crystal; method; remark; energy of mixing from CuVO3 and AgVO3 in the Im-3 structure [meV/atom]
quadruple perovskite Cu3AgV4O12; r2SCAN meta-GGA; doubtful: the cell and its end members may not have kept one structure; -43.47